1. cotunnite (lead chloride), uniaxial strain ∥ [100]: -0.8%: r²SCAN strain energy 0.165 meV atom⁻¹, uniaxial stress (tension positive) -0.245 GPa
2. In6AgNi5 in Pmmm, applied [100]–[010] shear of +1.5%: CHGNet 0.3.0 (machine-learned potential) strain energy 0.261 meV atom⁻¹, shearing stress (τ) 0.316 GPa
3. Fe2TiO5 in Cmcm, +1.5% biaxial strain in the (100) plane: rigid-ion Morse (force field) strain energy 3.814 meV atom⁻¹, average in-plane stress (tensile positive) 3.581 GPa
4. ordered Ge0.5Si0.5O2 in P-421m, (001) plane strained biaxially by -1.2%: rigid-ion Morse (force field) strain energy 3.857 meV atom⁻¹, average in-plane stress (tensile positive) -5.958 GPa
5. Al2PAs in P-4m2, +1.5% shear strain between [001] and [110]: PBE+D3 strain energy 0.860 meV atom⁻¹, shearing stress (τ) 0.841 GPa
6. ordered Ga0.5Al0.5As in P3m1, (0001) plane strained biaxially by +1.2%: CHGNet 0.3.0 (machine-learned potential) strain energy 1.369 meV atom⁻¹, average in-plane stress (tensile positive) 0.634 GPa
7. Ni3Fe2Mn in C2/m, uniaxial strain ∥ [100]: -2%: MACE-MPA-0 (machine-learned potential) strain energy 2.886 meV atom⁻¹, uniaxial stress (tension positive) -3.973 GPa
8. alpha-tantalum hemicarbide in P-3m1, (0001) plane strained biaxially by -2.4%: GGA-PBE (remark: doubtful: it includes the strain energy of another functional's geometry) strain energy 49.77 meV atom⁻¹